Computed values

## C54 TiSi2 (space group Fddd), (010) surface, 4.1 Å film
AM05 results
density of states within about 0.2 eV of the Fermi level: 0.775 states/eV per atom